Calculated properties

Formula	Symmetry	Method	Least direct gap by evGW0 [eV]
calcium carbodiimide	R-3m	evGW0 from PBE	6.43